DFT results

Formula  Symmetry  Functional  Remark  Energy of mixing ΔE$_{mix}$ (reference states: SrNiRuGe$_{2}$ and SrNiRuSi$_{2}$, both in space group I$\bar{4}$m2) [meV atom⁻¹]
Ru$_{2}$Ni$_{2}$Sr$_{2}$Si$_{3}$Ge  C2  rSCAN  doubtful: it includes the strain energy of another functional's geometry  -1.938